DFT results

Crystal & Theory & Remark & Result \\
\hline
amorphous As14Te74Se12 & r2SCAN with HSE06's shift & a learned potential made the glass & n at 1550 nm 4.548 \\
amorphous Co-P alloy (16 at.% P, balance Co) & r2SCAN & a learned potential made the glass & mass density ρ_m 8.275 g/cm³; mean coordination number (MCN) 12.2; average distance between bonded atoms 2.485 angstrom; formation energy E_f -0.0503 eV/atom \\
a-Te-Se-As-S (30 at.% Se, 27 at.% As and 7 at.% S, balance Te) & r2SCAN & a learned potential made the glass & static k value 20.2 \\
amorphous zinc aluminum tin indium oxide (Zn0.39Al0.23Sn0.21In0.17O1.41) & r2SCAN with HSE06's shift & a learned potential made the glass & n at 633 nm 1.971 \\
a-SiZrON (26.1 at.% Si, 8.7 at.% Zr, 56 at.% O and 9.1 at.% N) & r2SCAN+rVV10 & a learned potential made the glass & mass density ρ_m 3.132 g/cm³; Young's modulus E 94.6 GPa; average number of nearest neighbors per cation 4.41; average distance between bonded atoms 1.787 angstrom; formation energy E_f -2.80 eV/atom \\
amorphous silicon strontium oxide (Si0.76Sr0.24O1.76) & r2SCAN & a learned potential made the glass & static k value 6.26 \\
amorphous Zr58Ta30Si12 oxide & r2SCAN+rVV10 & a learned potential made the glass & mass density ρ_m 6.072 g/cm³; Young's modulus E 122 GPa; average number of nearest neighbors per cation 6.09; average distance between bonded atoms 2.053 angstrom; formation energy E_f -3.37 eV/atom \\
a-SiN1.174 (mass density 2.934 g cm⁻³) & r2SCAN+rVV10 & a learned potential made the glass & Young's modulus E 255 GPa; average distance between bonded atoms 1.795 angstrom; formation energy E_f -0.973 eV/atom; calculated pressure -5.9 GPa \\
a-Si0.709N0.291:H (14 at.% H, mass density 2.332 g cm⁻³) & r2SCAN+rVV10 & a learned potential made the glass & Young's modulus E 120 GPa; mean coordination number (MCN) 3.67; average distance between bonded atoms 2.071 angstrom; formation energy E_f -0.301 eV/atom; calculated pressure -1.4 GPa \\
amorphous Fe-Co-Zr alloy (34 at.% Co and 12 at.% Zr, balance Fe) & r2SCAN & a learned potential made the glass & mass density ρ_m 7.879 g/cm³; mean coordination number (MCN) 12.7; average distance between bonded atoms 2.638 angstrom; formation energy E_f 0.0224 eV/atom \\
amorphous Ti45Hf31W15Ta9 oxide & r2SCAN with HSE06's shift & a learned potential made the glass & computed optical gap E_opt from Tauc extrapolation 4.11 eV; n at 633 nm 2.172 \\
amorphous Ge18As15Te44.9Se22.1 & a learned potential & - & ρ_mass 4.908 g/cm³; number density 29.84 atoms/nm³; average CN 2.572 \\